Computed values

Cu2NiIn (C2/m), no spin by r2SCAN => volume 14 Å³/atom